Simulation summary

Calculations on the (10-10) facet of 2H-AlCuO₂ (7.4 Å slab) with PBEsol yield an electron affinity (EA) of 3.42 eV. Calculations on a sheet of IrSF [P3m1] (2 layers) with LDA (remark: doubtful) yield an electron affinity (EA) of 4.04 eV.